Simulation summary

CsCuPaTe4 (P21/m, monoclinic) / r2SCAN+rVV10 / mean energy of the filled protactinium 5f states measured from the Fermi level: -1.53 eV / per-atom electron population of the occupied Te(5s) states: 1.7 / mean energy of the filled tellurium 5s states measured from the Fermi level: -11.27 eV / per-atom electron population of the occupied Te(5p) states: 4.4 / mean energy of the filled tellurium 5p states measured from the Fermi level: -2.79 eV
Sr2Pt3Ga5 (Ibam) / r2SCAN meta-GGA / N(E_F) including spin-orbit coupling: 0.35 per eV per atom
IrZn8Ga2 (C2/m) / r2SCAN meta-GGA / Ir 5d projected DOS at the Fermi level (states/eV per Ir atom): 0.41 / Zn 3d projected DOS at the Fermi level (states/eV per Zn atom): 0.008 / Ga 4s projected DOS at the Fermi level (states/eV per Ga atom): 0.038 / Ga 4p projected DOS at the Fermi level (states/eV per Ga atom): 0.39
Sr2CaPN (P4/mmm, tetragonal) / r2SCAN meta-GGA / V_zz(Sr): -21.3 ×10²¹ V/m² / η_Q(Sr): 0.06 / magnitude of the Sr quadrupole coupling constant: 157 MHz / max. NQR freq. (Sr): 26.1 MHz / V_zz(Ca): -12.7 ×10²¹ V/m² / η_Q(Ca): 0.00